yellow-phase rubidium tin triiodide
functional: r2SCAN+rVV10
first-stage gravimetric iodine release capacity: 32.5 %

monoclinic Mg₂ZrI₆ (#11)
functional: r2SCAN+rVV10
first-stage gravimetric iodine release capacity: 28.2 %

orthorhombic BiCuI₄ (#74)
functional: r2SCAN+rVV10
first-stage gravimetric iodine release capacity: 16.3 %

orthorhombic silver tetraiodobismuthate (#74)
functional: r2SCAN+rVV10
first-stage gravimetric iodine release capacity: 15.4 %